a Si vacancy near the interface of Si4O5N2 on Si(001), 3.3 Å into the Si from interface 2, at a site bonded to 4 Si
functional: hybrid DFT (HSE06)
remark: one site in one model; the carrier is trapped on other atoms nearby; its rebonding leaves an atom further out short of a bond; a broken-symmetry spin state
max. Hirshfeld spin per atom (Si, q = 0): -0.51 μB